Within SevenNet-l3i5 (machine-learned potential), the (010) surface of TiAl2 in Cmmm (6.1 Å film) is found to have a surface energy of 1.52 J/m2. Al3TaTi2(110) in Pmmm (film thickness 4.6 Å) was studied in optB86b-vdW (remark: doubtful: it includes the strain energy of another functional's geometry), where its surface energy equals 2.04 J/m2.